DFT results

crystal	space group	method	bulk modulus [GPa]
CuMoO3F2	P21/m	DFT (r2SCAN)	77